When Ti₂BiNaO₆ (P2₁) is calculated with DFT-r2SCAN, the net magnetization is 0.00 μB per atom.
We ran DFT-HSE06 on HgCuAgI₂Br₂ (C2) and found that its calculated minimum vertical gap between the valence and conduction bands is 1.74 eV.
When CdNa₇BC₅₇ (P1) is calculated with DFT-PBEsol, the net magnetization is 0.00 μB per atom.
When RbSnF3 (R3m) is calculated with r²SCAN+rVV10, the calculated Kane energy at the minimum direct band gap is 3.65 eV.
When ThPt (Pm-3m) is calculated with DFT-r2SCAN, the mass density is 14.90 g/cc, the atomization energy per atom is 6.83 eV/atom and the electronic DOS g(EF) is 1.038 per eV per atom.
When AlLa₄Cl₃ (Pm3̄m) is calculated with DFT-PBEsol, the logarithmic average phonon frequency ω_log is 9.6 meV, the London penetration depth λL in the clean limit is 66 nm, the clean-limit coherence length is 953 nm and the λ⟨ω²⟩ is 109 meV².
When NiNbP₂ (Pnma) is calculated with DFT-r2SCAN, the formation enthalpy is -0.54 eV/atom.
We ran DFT-r2SCAN on Pb2MgMoO6 (Pmn21) and found that its formation enthalpy is -1.99 eV/atom.
We ran r²SCAN+rVV10 on Re₂Y₂I (R3̄m) and found that its net magnetization is 0.00 μB per atom.
We ran DFT-r2SCAN on Ir2FeAl (Fm-3m) and found that its current spin polarization (I_maj − I_min)/(I_maj + I_min) is 73 %, its lowest Drude plasma frequency in any crystal direction is 4.46 eV, its highest Drude plasma frequency along any direction is 4.46 eV, its ρλ product is 17.3 10⁻¹⁶ Ω m², its resistivity–mean free path product along the most favorable axis is 17.3 10⁻¹⁶ Ω m² and its ρλ figure of merit along the least favorable axis is 17.3 10⁻¹⁶ Ω m².
When Al₂Pt₂Ba (P4/nmm) (wavelength: 633, thickness: 10) is calculated with DFT-PBEsol, the smallest principal plasma frequency ħω_p is 3.15 eV, the median-to-maximum ratio of the plasma frequencies along the three principal axes is 1, the optical reflectance for 633 nm light is 64 %, the plasmonic figure of merit −ε′/ε″ at 633 nm is 0.74, the L* value is 81 and the a* (redness/greenness) is -4.
We ran DFT-r2SCAN on Mg₂AsI (R3̄m) and found that its net magnetization is 0.00 μB per atom.
We ran DFT-r2SCAN on AlPdMg (P4/nmm) and found that its formation enthalpy is -0.58 eV/atom.
We ran DFT-r2SCAN on Sn2Sb12P7 (P-3) and found that its avg. imaginary dielectric constant from band-to-band transitions (800–2500 nm) is 56.7, its spectrally averaged (700–1350 nm) volume-normalised absorption of a small nanosphere in water is 3.4 μm² per μm³ and its spectrally averaged (400–700 nm) volume-normalised absorption of a small nanosphere in water is 11.1 μm² per μm³.
We ran DFT-r2SCAN on Ga₂Sr₃As₄ (C2/c) and found that its net magnetization is 0.00 μB per atom.
We ran r²SCAN+rVV10 on GaZnTh (Immm) and found that its formation enthalpy is -0.54 eV/atom.